Calculated properties

1. ordered Sc0.5In0.5N (space group I41/amd): r²SCAN formation energy -1.0 eV/atom
2. MnCrO4 (manganese chromate) (space group Cmcm): r2SCAN+U formation energy -1.9 eV/atom
3. CdPbS2 (space group R-3m): r2SCAN+rVV10 formation energy -0.7 eV/atom
4. V3Mo3Te2Se10 (space group P31m): r²SCAN formation energy -0.7 eV/atom
5. cubic scandia, nonmagnetic calculation: r²SCAN formation energy -3.9 eV/atom; vs observed: Sc2O3 (cubic, Ia-3): formation enthalpy -1909 kJ/mol
6. K2(SH)(SeH) (space group Pm): r2SCAN+rVV10 formation energy -0.9 eV/atom
7. InLa3O6 (space group P21/c): r²SCAN formation energy -3.2 eV/atom
8. Sn3HfO8 (space group Pmn21): r²SCAN formation energy -2.3 eV/atom
9. Sc3Ge10SbTe16 (space group P-1): r2SCAN+rVV10 formation energy -0.4 eV/atom
10. KBe2(BO3)F2 (space group R32): r²SCAN formation energy -3.0 eV/atom
11. KBa7Hf8N16 (space group R-3m): r²SCAN formation energy -1.3 eV/atom
12. Ba2LuBO2N2 (space group P4/mmm): r²SCAN formation energy -2.3 eV/atom
13. MoSc6O12 (space group R-3): r²SCAN formation energy -3.5 eV/atom
14. Al3Fe2Re5Sb2 (space group I4mm): r²SCAN formation energy -0.1 eV/atom
15. CsBiTe2 (space group P63/mmc): r2SCAN+rVV10 formation energy -0.7 eV/atom
16. PbPtPdMg (space group Cmcm): GGA-PBEsol formation energy -0.5 eV/atom
17. Pd2Ho3Ge3 (space group Cmcm): r²SCAN formation energy -1.0 eV/atom
18. TlScTe2 (space group R-3m): r2SCAN+rVV10 formation energy -1.1 eV/atom
19. Ca2Cu6Pt7AuO24 (space group P-1): r2SCAN+U formation energy -1.0 eV/atom
20. Al8CuLi7O16 (space group R-3m): HSE formation energy -2.7 eV/atom
21. Tl2HfO3 (space group Pnma): r²SCAN formation energy -2.2 eV/atom
22. NpZrC2 (space group R-3m): r²SCAN formation energy -0.6 eV/atom
23. Ni2Ir3Pt3 (space group P4/mmm): r²SCAN formation energy 0.0 eV/atom
24. Al3CuHfLu (space group R3m): r²SCAN formation energy -0.5 eV/atom